{"formula": "Na₂OsSbO₆", "sg": "R32", "xc": "r²SCAN+rVV10", "maximum local magnetic moment [Bohr magnetons]": 1.08, "magnetization [T]": 0.00, "lowest energy among non-FM spin configurations, referenced to FM [meV per magnetic atom]": -262}
{"formula": "MnSe", "sg": "P6₄22", "xc": "r²SCAN", "maximum local magnetic moment [Bohr magnetons]": 4.30, "magnetization [T]": 0.00, "lowest energy among non-FM spin configurations, referenced to FM [meV per magnetic atom]": -101.5}
{"formula": "BaHgGa", "sg": "P63/mmc", "xc": "r²SCAN+rVV10", "maximum local magnetic moment [Bohr magnetons]": 0.14, "magnetization [T]": 0.08, "magnitude of the spin polarisation of the Fermi-level density of states [%]": 13, "lowest energy among non-FM spin configurations, referenced to FM [meV per magnetic atom]": 16}
{"formula": "FeSb", "sg": "P63/mmc", "xc": "GGA-PBE", "maximum local magnetic moment [Bohr magnetons]": 1.70, "magnetization [T]": 0.00, "magnitude of the spin polarisation of the Fermi-level density of states [%]": 0.0, "lowest energy among non-FM spin configurations, referenced to FM [meV per magnetic atom]": -52}
{"formula": "Eu2BiAs", "sg": "P63/mmc", "xc": "r²SCAN", "maximum local magnetic moment [Bohr magnetons]": 6.66, "magnetization [T]": 0.00, "magnitude of the spin polarisation of the Fermi-level density of states [%]": 0.0, "lowest energy among non-FM spin configurations, referenced to FM [meV per magnetic atom]": -18}
{"formula": "RaMn2N2", "sg": "I4/mmm", "xc": "r²SCAN", "maximum local magnetic moment [Bohr magnetons]": 3.36, "magnetization [T]": 0.00, "lowest energy among non-FM spin configurations, referenced to FM [meV per magnetic atom]": -794}
{"formula": "KCr₃O₆", "sg": "P2/m", "xc": "r²SCAN+U", "maximum local magnetic moment [Bohr magnetons]": 2.16, "magnetization [T]": 0.64, "magnitude of the spin polarisation of the Fermi-level density of states [%]": 100, "lowest energy among non-FM spin configurations, referenced to FM [meV per magnetic atom]": 18}
{"formula": "MnCoRuAs", "sg": "P4/nmm", "xc": "r²SCAN", "maximum local magnetic moment [Bohr magnetons]": 3.46, "magnetization [T]": 1.15, "magnitude of the spin polarisation of the Fermi-level density of states [%]": 90, "lowest energy among non-FM spin configurations, referenced to FM [meV per magnetic atom]": 60.1}
{"formula": "rhombohedral LaFeO₃", "xc": "r²SCAN+rVV10", "maximum local magnetic moment [Bohr magnetons]": 3.78, "magnetization [T]": 0.00, "lowest energy among non-FM spin configurations, referenced to FM [meV per magnetic atom]": -333.9, "measured": "LaFeO3 (orthoferrite (perovskite), Pnma): saturation magnetisation 0.00829 T (298 K, weak net moment of canted antiferromagnet); LaFeO3 (orthorhombic perovskite, Pnma): ordered moment 4.4 μB (for Fe, neutron diffraction)"}
{"formula": "TiCl₃", "sg": "R3̄c", "xc": "rev-vdW-DF2", "maximum local magnetic moment [Bohr magnetons]": 0.82, "magnetization [T]": 0.13, "magnitude of the spin polarisation of the Fermi-level density of states [%]": 100, "lowest energy among non-FM spin configurations, referenced to FM [meV per magnetic atom]": 36}
{"formula": "NbMo3Co3", "sg": "P-6m2", "xc": "r²SCAN+rVV10", "maximum local magnetic moment [Bohr magnetons]": 1.47, "magnetization [T]": 0.22, "magnitude of the spin polarisation of the Fermi-level density of states [%]": 7, "lowest energy among non-FM spin configurations, referenced to FM [meV per magnetic atom]": -30.8}
{"formula": "GdWB₂", "sg": "C2/m", "xc": "r²SCAN", "maximum local magnetic moment [Bohr magnetons]": 7.02, "magnetization [T]": 1.55, "magnitude of the spin polarisation of the Fermi-level density of states [%]": 8, "lowest energy among non-FM spin configurations, referenced to FM [meV per magnetic atom]": 2}
{"formula": "FeReO4", "sg": "I41md", "xc": "r²SCAN+U", "maximum local magnetic moment [Bohr magnetons]": 3.90, "magnetization [T]": 0.54, "magnitude of the spin polarisation of the Fermi-level density of states [%]": 100, "lowest energy among non-FM spin configurations, referenced to FM [meV per magnetic atom]": 42}
{"formula": "Co₄Pt", "sg": "Pnma", "xc": "GGA-PBE", "maximum local magnetic moment [Bohr magnetons]": 1.81, "magnetization [T]": 1.42, "magnitude of the spin polarisation of the Fermi-level density of states [%]": 72, "lowest energy among non-FM spin configurations, referenced to FM [meV per magnetic atom]": 69}
{"formula": "LiGdSiS₄", "sg": "I4̄", "xc": "r²SCAN", "maximum local magnetic moment [Bohr magnetons]": 6.99, "magnetization [T]": 0.00, "lowest energy among non-FM spin configurations, referenced to FM [meV per magnetic atom]": -2.7}
{"formula": "BaMn₂AsP", "sg": "I4mm", "xc": "r²SCAN", "maximum local magnetic moment [Bohr magnetons]": 3.80, "magnetization [T]": 0.00, "lowest energy among non-FM spin configurations, referenced to FM [meV per magnetic atom]": -480}